First-principles data

Within vdW-DF-cx, Zn2Si2P2SbAs [C2] (remark: doubtful: it includes the strain energy of another functional's geometry) is found to have an energy of mixing from ZnSiPAs and ZnSiPSb in the I212121 structure of 3.487 meV/atom.